monoclinic HfO2, S–Cu complex (S(O)–Cu(i)), charge +2, spin 1/2, on the O site with 3 Hf at a mean 2.08 Å, about C1 symmetry, nucleus: O with 1 Cu at 1.93 Å and 3 Hf at 2.12 to 2.26 Å, 1.93 Å from the atom with the most spin
functional: DFT-HSE06
site-projected net spin of p character (PAW sphere): 0.069 electrons